First-principles data

| crystal | system | functional | remark | result |
|---|---|---|---|---|
| reaction Ru(acac)2(CO)2* → Ru(CH3C(O)CHC(CH2)O)(acac)(CO)2* + H* on Ru(10-15) precovered with 1.2 acac per nm² | 1.69 nm² cell, acac: acetylacetonate | harmonic transition-state theory on rev-vdW-DF2 | this method missed its lab check on clean surfaces' barriers; may be too fast, as any rise to the separated fragments isn't counted | log10 of the forward rate constant in s⁻¹ (200 °C) 11.6; log10 of the forward rate constant in s⁻¹ (300 °C) 11.8; log10 of the forward rate constant in s⁻¹ (400 °C) 11.9 |
| the reaction AlHF* → AlH* + F* on Al/Ru-terminated RuAl(110) | - | harmonic transition-state theory on r2SCAN+rVV10//rev-vdW-DF2 | the same calculation in rev-vdW-DF2 missed its lab check on barriers; the slab's lower magnetic state isn't used | log10 of the forward rate constant in s⁻¹ (200 °C) -2.8; log10 of the forward rate constant in s⁻¹ (300 °C) 0.1; log10 of the forward rate constant in s⁻¹ (400 °C) 2.0; log10 of the backward rate constant in s⁻¹ (300 °C, per site at unit coverages) 13.1 |
| SiH<sub>2</sub>Cl<sub>2</sub>* dissociation to SiH<sub>2</sub>Cl* and Cl* on the Co/Si-terminated CoSi(100) surface at a preadsorbed PF<sub>3</sub> coverage of 4.3 nm⁻² | slab area 1.17 × 10⁻¹⁴ cm² per cell | harmonic transition-state theory on r2SCAN+rVV10//rev-vdW-DF2 | the same calculation in rev-vdW-DF2 missed its lab check on clean surfaces' barriers; the barrier may be too low, as DFT didn't follow the whole path; the slab's lower magnetic state isn't used | log10 of the forward rate constant in s⁻¹ (200 °C) 4.8; log10 of the forward rate constant in s⁻¹ (300 °C) 6.2; log10 of the forward rate constant in s⁻¹ (400 °C) 7.1; log10 of the backward rate constant in s⁻¹ (300 °C, per site at unit coverages) 3.4; log10 of the reaction probability per collision from the gas (300 °C, if the layer doesn't block it) -1.4 |
| dissociation step c-CH(O)CHCHCHCH(ad) → c-C5H5(ad) + O(ad) on iridium (100) | - | harmonic transition-state theory on r2SCAN+rVV10//rev-vdW-DF2 | the same calculation in rev-vdW-DF2 missed its lab check on barriers | log10 of the forward rate constant in s⁻¹ (200 °C) 5.8; log10 of the forward rate constant in s⁻¹ (300 °C) 7.1; log10 of the forward rate constant in s⁻¹ (400 °C) 8.1; log10 of the backward rate constant in s⁻¹ (300 °C, per site at unit coverages) -0.9 |
| reaction Ru(CO)4* → Ru(CO)3* + CO* on Ru/Si-terminated CsCl-type RuSi(110) precovered with 10.3 H per nm² | slab area 0.97 × 10⁻¹⁴ cm² per cell | harmonic transition-state theory on optB88-vdW//rev-vdW-DF2 | the same calculation in rev-vdW-DF2 missed its lab check on clean surfaces' barriers; the layer rearranges into a higher form than its reference, and a lower one may exist; it may split as it lands; only an estimate, as no saddle converged; may be too fast, as any rise to the separated fragments isn't counted | log10 of the forward rate constant in s⁻¹ (200 °C) 9.7; log10 of the forward rate constant in s⁻¹ (300 °C) 10.2; log10 of the forward rate constant in s⁻¹ (400 °C) 10.5 |
| reaction Al(acac)Cl2* → Al(acac)Cl* + Cl* on Al/Cu-terminated θ-CuAl2(101) | acac: acetylacetonate | harmonic transition-state theory on rev-vdW-DF2 | this method missed its lab check on barriers; no saddle, as the path falls straight to the products | log10 of the forward rate constant in s⁻¹ (200 °C) 12.6; log10 of the forward rate constant in s⁻¹ (300 °C) 12.6; log10 of the forward rate constant in s⁻¹ (400 °C) 12.6; log10 of the backward rate constant in s⁻¹ (300 °C, per site at unit coverages) 8.3; log10 of the reaction probability per collision from the gas (300 °C) 0.0 |
| elementary step AlH(CH<sub>3</sub>)<sub>2</sub>* → AlH(CH<sub>3</sub>)* + CH<sub>3</sub>* on NiAl(110) (Al/Ni termination) precovered with 3.2 PF<sub>3</sub> per nm² | slab area 0.94 × 10⁻¹⁴ cm² per cell | harmonic transition-state theory on r2SCAN+rVV10//rev-vdW-DF2 | the same calculation in rev-vdW-DF2 missed its lab check on clean surfaces' barriers | log10 of the forward rate constant in s⁻¹ (200 °C) 9.3; log10 of the forward rate constant in s⁻¹ (300 °C) 9.9; log10 of the forward rate constant in s⁻¹ (400 °C) 10.4; log10 of the backward rate constant in s⁻¹ (300 °C, per site at unit coverages) 7.4; log10 of the reaction probability per collision from the gas (300 °C, if the layer doesn't block it) 0.0 |
| the reaction SiH2I2* → SiHI2* + H* on Si-terminated CoSi2(111) precovered with 0.7 iPr-dad per nm² | 1.49 nm² cell, iPr-dad: 1,4-diisopropyl-1,4-diazabutadiene | harmonic transition-state theory on rev-vdW-DF2 | this method missed its lab check on clean surfaces' barriers; the saddle is mainly another motion than the bond's breaking | log10 of the forward rate constant in s⁻¹ (200 °C) 8.9; log10 of the forward rate constant in s⁻¹ (300 °C) 9.5; log10 of the forward rate constant in s⁻¹ (400 °C) 9.9; log10 of the backward rate constant in s⁻¹ (300 °C, per site at unit coverages) -1.9; log10 of the reaction probability per collision from the gas (300 °C, if the layer doesn't block it) -1.9 |